Calculated properties

Within PET-MAD-S 1.6 (machine-learned potential), Ga3Al3P5As (Pmm2) (-0.5% uniaxial strain along [100]) is found to have a strain energy per atom of 0.190 meV/atom and an axial stress under uniaxial loading (tensile positive) of -0.600 GPa. A sheet of TiBr2 (+2.4% uniaxial strain along a shortest lattice vector, other dimensions held) was studied in r2SCAN+rVV10, where its strain energy per atom equals 4.362 meV/atom and its uniaxial stress (tension positive) equals 1.631 N/m. hexagonal GST147 (P3̄m1) (shear strain of +4.5% between the [112̄0] and [0001] directions) was studied in rev-vdW-DF2, where its strain energy per atom equals 6.398 meV/atom and its stress in shear equals 1.364 GPa. Within SevenNet-0 (machine-learned potential), rhombohedral calcium carbodiimide (CaCN₂) (R3̄m) ((0001) in-plane biaxial strain of +1%) is found to have a strain energy per atom of 0.987 meV/atom and a mean in-plane stress σ∥ (positive = tensile) of 1.036 GPa.